Formula, Case, Method, WBI of the Cu-I bond, Copper–water Wiberg bond order (WBO)
[CuI2(H2O)]- (solvent: water), "distorted trigonal planar, singlet", ωB97M-V/SMD//B3LYP-D4 with no outer waters, 0.33, 0.06